Computed values

With r2SCAN+rVV10, we obtain for Ba3RuFe2O9 (space group P-3m1) a magnetic moment per atom of 0.8 μB/atom.
Calculations on a (001) film of MnBiSe2Br (about 13 Å thick, with Sb for the outermost Bi) with DFT-HSE06 yield a magnetic moment per atom of 1.0 μB/atom.
Calculations on HfZrVTe6 (space group R3) with DFT (LDA) yield a magnetic moment per atom of 0.2 μB/atom.
With HISS, we obtain for In6TiSc5 (space group Immm) a magnetic moment per atom of 0.3 μB/atom.